DFT results

formula & system & theory & remark & result \\
\hline
Hg segregated at the Σ7 (321)[-111] symmetric tilt grain boundary in fcc Al & 1 solute atom per 1.19 nm² & DFT-r2SCAN & only its sign was checked against measurements & Rice-Wang change in work of separation per solute atom, solute at its most stable site on either fracture surface (negative if embrittling) -0.59 eV; areal change in separation energy caused by the solute, for the most favorable site on either fracture surface -0.08 J m⁻² \\
F at an interstitial site of the Σ5 (310)[001] symmetrical tilt boundary in CsCl-structured RuAl & 1 solute atom per 0.84 nm² & DFT-PBEsol & not checked against measurements & Rice-Wang ΔW$_{sep}$ per solute, no solute migration to a better surface site after cleavage (< 0 embrittling) -2.77 eV \\
Zn at the coincidence interface of Ru(0001) with N-terminated TiN(111) & one solute atom per 1.01 nm², matched at 16:13 surface cells, rotated by 13.9°, TiN strained by 0.3% and 0.3% & RPBE & the same calculation in r2SCAN missed its lab check; an idealized interface, with no sites tried inside the TiN & Rice-Wang change in work of separation per solute atom, solute on the TiN fracture surface (negative if embrittling) -0.07 eV \\
F at the Σ9 (221)[1-10] symmetric tilt grain boundary in fcc Ir & one solute atom per 0.89 nm² & RPBE & only its sign in r2SCAN was checked against measurements & Rice-Wang ΔW$_{sep}$ per solute, no solute migration to a better surface site after cleavage (< 0 embrittling) -2.06 eV \\
interstitial F at the coincidence interface of tetragonal MoSi2(110) with Ti-terminated TiN(111) & one solute atom per 0.71 nm², matched at 4:9 surface cells, rotated by 0.1°, TiN strained by 0.9% and 0.6% & DFT-r2SCAN & this method missed its lab check; an idealized interface, with no sites tried inside the TiN; the conductor would break within itself first & Rice-Wang change in work of separation per solute atom, solute on the MoSi$_{2}$ fracture surface (negative if embrittling) -2.09 eV; change in Griffith work of interfacial separation due to the solute, per unit area, solute on the MoSi$_{2}$ free surface after cleavage -0.47 J m⁻² \\
Mo substituting for Al at the Σ5 (310)[001] symmetric tilt grain boundary in CsCl-type NiAl & one solute atom per 0.78 nm² & DFT-r2SCAN & not checked against measurements; the host has moments that may be an artifact & Rice-Wang ΔW$_{sep}$ per solute, no solute migration to a better surface site after cleavage (< 0 embrittling) 0.24 eV; areal change in separation energy caused by the solute, with no solute rearrangement to other sites on the fracture surface 0.05 J m⁻²; as-cleaved fracture-surface segregation energy relative to substitutional solute in bulk NiAl (negative = attractive) -0.21 eV \\
P impurity at the bcc W Σ7 (321)[-111] symmetric tilt GB & 1 solute atom per 0.94 nm² & DFT-r2SCAN & only its sign was checked against measurements & Rice-Wang change in work of separation per solute atom, solute at its most stable site on either fracture surface (negative if embrittling) -1.40 eV; areal change in separation energy caused by the solute, for the most favorable site on either fracture surface -0.24 J m⁻² \\
interstitial O at the metastable form of the Σ5 (310)[001] symmetric tilt grain boundary in θ-CuAl2 & 1 solute atom per 0.91 nm² & RPBE & not checked against measurements; a lower structure may exist & Rice-Wang ΔW$_{sep}$ per solute, no solute migration to a better surface site after cleavage (< 0 embrittling) -0.14 eV \\
C at the fcc Rh Σ5 (310)[001] symmetric tilt GB & 1 solute atom per 0.91 nm² & DFT-PBEsol & only its sign in r2SCAN was checked against measurements & Rice-Wang change in work of separation per solute atom, solute at its most stable site on either fracture surface (negative if embrittling) -0.59 eV \\
B at the coincidence-site-lattice interface Rh(111)/bcc Ta(110) & 1 solute per 0.75 nm², 6:5 surface unit cell match, twist angle 19.5°, Ta strain -0.4% and -2.4% & RPBE & the same calculation in r2SCAN missed its lab check; an idealized interface, with no sites tried inside the Ta; the conductor would break within itself first & solute-induced change in the work of separation per solute atom in the Rice-Wang model, solute on the Ta side after fracture (negative = embrittling) 0.46 eV \\
In at the (10-11)[1-210] symmetric tilt grain boundary in hcp Ru & one solute atom per 0.66 nm² & RPBE & only its sign in r2SCAN was checked against measurements & Rice-Wang ΔW$_{sep}$ per solute, no solute migration to a better surface site after cleavage (< 0 embrittling) -1.84 eV \\
interstitial H atom at the 3C-SiC(111)/tetragonal MoSi$_{2}$(110) coincidence interface with Si termination on the SiC side & solute coverage 1 atom per 0.71 nm², 4:9 coincidence cell, 0.1° rotation, SiC strained -2% and -2.3% & DFT-PBEsol & the same calculation in r2SCAN missed its lab check; an idealized interface, with no sites tried inside the SiC & Rice-Wang change in work of separation per solute atom, solute on the MoSi$_{2}$ fracture surface (negative if embrittling) -0.15 eV \\
Ta at the Σ3 symmetric tilt boundary with (111) boundary plane and [1-10] tilt axis in fcc Cu & 1 solute atom per 0.66 nm² & DFT-PBEsol & only its sign in r2SCAN was checked against measurements & Rice-Wang change in work of separation per solute atom, solute at its most stable site on either fracture surface (negative if embrittling) -0.03 eV \\
Sb replacing Si at the (112)[1-10] STGB in C11b MoSi$_{2}$ & 1 solute atom per 0.82 nm² & RPBE & not checked against measurements & Rice-Wang change in work of separation per solute atom, solute at its most stable site on either fracture surface (negative if embrittling) -1.82 eV \\
P at the coincidence interface of Ir(111) with Ta-terminated WC-type TaN(0001) & one solute atom per 1.02 nm², matched at 16:13 surface cells, rotated by 13.9°, TaN strained by 2.7% and 2.7% & DFT-r2SCAN & this method missed its lab check; an idealized interface, with no sites tried inside the TaN; the host has moments that may be an artifact; the conductor would break within itself first & Rice-Wang change in work of separation per solute atom, solute on the TaN fracture surface (negative if embrittling) -2.87 eV; change in Griffith work of interfacial separation due to the solute, per unit area, solute on the TaN free surface after cleavage -0.45 J m⁻² \\
F at the Σ3 (111)[1-10] symmetric tilt grain boundary in bcc Mo & one solute atom per 0.69 nm² & RPBE & only its sign in r2SCAN was checked against measurements & Rice-Wang ΔW$_{sep}$ per solute, no solute migration to a better surface site after cleavage (< 0 embrittling) -3.27 eV \\